tetragonal Pt4NbV3 (No. 139) was studied in hybrid DFT (HSE06), where its volume equals 14.4 Å³ per atom. tetragonal Sr2InO4 (No. 139) was studied in DFT (r2SCAN), where its volume equals 15.3 Å³ per atom. cubic ordered Zr0.75Ti0.25O2 (No. 215) was studied in rigid-ion Morse (force field), where its volume equals 11.1 Å³ per atom. Within SevenNet-0 (machine-learned potential), GaBNP (P3m1) is found to have a volume of 12.4 Å³ per atom.